Computed values

When ordered In₀.₂Al₀.₈P (R3m, No. 160) ((0001) biaxial strain, ε = -0.5%) is calculated with DFT (r2SCAN), the volume is 21.3 Å³/atom.

We ran DFT (PBEsol) on GaAl₂NP₂ (Imm2, No. 44) (6 GPa) (remark: without LO-TO splitting) and found that its highest zone-center phonon frequency is 732 cm-1.